crystal; space group; case; method; remark; result; observed
EuAuHg2; Cmcm; (110) surface; r2SCAN meta-GGA; -; surface energy 0.6 J/m2; -
BiSc₄Te₃; #139; -; r2SCAN meta-GGA; -; computed band gap 0.0 eV; -
Ru₂SeS₃; #4; vanadium-on-ruthenium substitution; the study of a defect (r²SCAN, against HSE06's band edges); -; "defect's formation energy in mid-gap, under the growth that favours it 0.66 eV; defect's formation energy in mid-gap on its cheapest site, under the growth that favours it 0.66 eV"; -
Ba₂Ge₂Te₅; #33; -; HSE06 hybrid DFT; -; "computed least direct gap 1.43 eV; computed band gap with spin-orbit coupling 1.30 eV"; -
Hg₄Te₃Se(230) surface; #31; -; r2SCAN meta-GGA; on (230), C next to Hg, H to Se; "barrier to splitting adsorbed CH4 in r2SCAN 2.36 eV; barrier to splitting gaseous CH4 in r2SCAN 2.276 eV; energy of CH4's fragments side by side in r2SCAN 1.44 eV; transition-state energy for splitting CH4 in r2SCAN 2.28 eV"; -
AuTl₅Bi₂; #15; -; r2SCAN meta-GGA; -; formation energy 0.0 eV/atom; -
Li₄Hf₃S₈; #166; -; r²SCAN+rVV10; -; "density 4.59 g/cm³; energy above competing phases 41 meV/atom; cohesive energy 5.13 eV/atom"; -
antifluorite dilithium oxide(110) surface; -; atoms: as cut; band alignment in G0W0 (on r²SCAN's bands); -; "ionisation energy by G0W0 7.49 eV; electron affinity by G0W0 -0.71 eV"; -
Ag16Zn8SnSi7O32; P1; -; r2SCAN meta-GGA; -; "density 6.04 g/cm³; energy above competing phases 37 meV/atom; cohesive energy 4.41 eV/atom"; -
Gd₃AuO₆; #2; -; HSE06 hybrid DFT; -; "computed least direct gap 3.53 eV; computed band gap with spin-orbit coupling 3.49 eV"; -
Ti₄CN₃; #166; neutral nitrogen vacancy; r2SCAN meta-GGA; -; change of the net moment by a vacancy 0.00 μB; -
InSnSb; #156; -; r²SCAN+rVV10; -; volume 29 Å³/atom; -
Al₃BC₃; #194; -; r²SCAN+rVV10; -; bulk modulus 161 GPa; Al3BC3 (phase not stated): bulk modulus 123 GPa (ceramic)
triclinic CaSi₂O₅; -; -; r²SCAN+rVV10; -; "density 3.59 g/cm³; energy above competing phases 37 meV/atom; cohesive energy 6.44 eV/atom"; -
RbIr₂Sb₂; #139; -; r²SCAN+rVV10; -; "shear modulus 32 GPa; Young's modulus 79 GPa"; -
Ga₂Ge₂O₇; #15; -; DD-RSH-CAM with spin-orbit coupling; -; computed excess of the least direct gap over the band gap by DD-RSH-CAM 0.00 eV; -